Simulation summary

We ran r2SCAN+rVV10 on 6H-BaFeO₃ (space group No. 194) (remark: doubtful: it includes the strain energy of another functional's geometry) and found that its E_f is -2.3 eV atom⁻¹. We ran SevenNet-l3i5 (machine-learned potential) on GdRuO₄ (space group No. 14) (remark: not the ground state) and found that its E_f is -2.0 eV atom⁻¹. We ran HSE06 hybrid DFT on Ag3Sn (space group Cmcm) and found that its E_f is 0.0 eV atom⁻¹. In experiments on Ag3Sn (Pmmn), the formation enthalpy is -16.8 kJ/mol, or -0.0435 eV/atom (298 K). When Ca₂Sn₂Se₃S (space group No. 139) is calculated with DFT (PBEsol), the E_f is -1.3 eV atom⁻¹. We ran SevenNet-l3i5 (machine-learned potential) on Pb3O4 (space group P42/mbc) and found that its E_f is -1.1 eV atom⁻¹. As measured, Pb3O4 (P42/mbc) has a formation enthalpy of -175 kcal/mol (298 K). We ran DFT-LDA on Zr₂TiS₄Se₂ (space group No. 8) (remark: doubtful: it includes the strain energy of another functional's geometry) and found that its E_f is -1.5 eV atom⁻¹. We ran BLYP on NbW₃Pt₂Al₆ (space group No. 160) (remark: doubtful: it includes the strain energy of another functional's geometry) and found that its E_f is -0.4 eV atom⁻¹. When InGaTeS (space group No. 6) is calculated with DFT-LDA (remark: doubtful: it includes the strain energy of another functional's geometry), the E_f is -0.4 eV atom⁻¹. When Ba₂VO₄ (space group No. 139) is calculated with DFT-LDA, the E_f is -3.2 eV atom⁻¹. When Pd6Al (space group R-3) is calculated with r2SCAN-L (remark: doubtful: it includes the strain energy of another functional's geometry), the E_f is -0.4 eV atom⁻¹. When Sb₂ScAlO₆ (space group No. 160) is calculated with DFT (PBEsol), the E_f is -2.3 eV atom⁻¹. We ran HSE06 hybrid DFT on KMo₂O₂Cl₇ (space group No. 15) and found that its E_f is -1.4 eV atom⁻¹. When Si₆CGe₅ (space group No. 5) is calculated with rSCAN (remark: doubtful: it includes the strain energy of another functional's geometry), the E_f is 0.1 eV atom⁻¹. We ran r2SCAN meta-GGA on Au₅CuBi₄ (space group No. 79) and found that its E_f is 0.0 eV atom⁻¹. We ran MACE-MPA-0 (machine-learned potential) on VRuCoNi (space group No. 47) and found that its E_f is -0.2 eV atom⁻¹. When Ag₃Al₂GaS₆ (space group No. 157) is calculated with DFT (PBEsol), the E_f is -0.6 eV atom⁻¹. We ran HSE06 hybrid DFT on Hf2ZrAlN (space group Cmc21) and found that its E_f is -1.0 eV atom⁻¹. We ran SevenNet-0 (machine-learned potential) on RhSb₃Se₆S₂ (space group No. 12) (remark: doubtful: it includes the strain energy of another functional's geometry) and found that its E_f is -0.2 eV atom⁻¹. We ran HSE06 hybrid DFT on Au₅In₂ (space group No. 15) (remark: doubtful: it includes the strain energy of another functional's geometry) and found that its E_f is -0.2 eV atom⁻¹. We ran DFT-LDA on Hf₃Zr₃GaBi₂ (space group No. 189) and found that its E_f is -0.4 eV atom⁻¹. When BaSr₂FeSn₂O₉ (space group No. 164) is calculated with HSE06 hybrid DFT, the E_f is -2.1 eV atom⁻¹. We ran DFT (PBEsol) on Mg2Pd3Sb (space group P-3m1) and found that its E_f is -0.7 eV atom⁻¹. When Fe₂Ge (space group No. 139) is calculated with HSE06 hybrid DFT (remark: doubtful: it includes the strain energy of another functional's geometry), the E_f is 0.0 eV atom⁻¹. When Pt₃AuSb₈ (space group No. 148) is calculated with r2SCAN meta-GGA, the E_f is -0.4 eV atom⁻¹.